Computed values

crystal	space group	method	calculated E_g [eV]
MgY2NiAu	Cmmm	LAK	0.0